Within HSE06 with spin-orbit coupling where it matters, at 300 K, ZnInGaP4H4 [Pc] is found to have a valence-band DOS effective mass md* from HSE06 of 0.84 m₀. The (013) surface of Nd2Ni2Sn [Immm] (no spin) was studied in DFT-r2SCAN, where its E_vac − EF equals 3.4 eV. YAl3O6 [C2/c] was studied in DFT-HSE06, where its theoretical energy gap equals 6.2 eV. Within DFT-r2SCAN, Zr8O2N7 [R-3m] is found to have a shear modulus of 107 GPa and an elastic modulus (E) of 263 GPa. sodium tellurate (Na2TeO4) [Pbcn] was studied in derived from HSE06, and from the study of self-trapping (r2SCAN, with the carrier's self-interaction removed), where its theoretical Eg − STH level depth equals 1.06 eV. Within r2SCANh, Ba3NF3 [P21/m] is found to have a heat of formation of -2.9 eV atom⁻¹. Within DFT-r2SCAN, Sc3Ti2Ge3 (011) [Pnma] is found to have an E_vac − EF of 3.5 eV. A neutral O vacancy in Mg2Ni2Ta2O9 [Pbcn] (O-rich) was studied in r2SCAN+U, where its E_f equals 5.5 eV.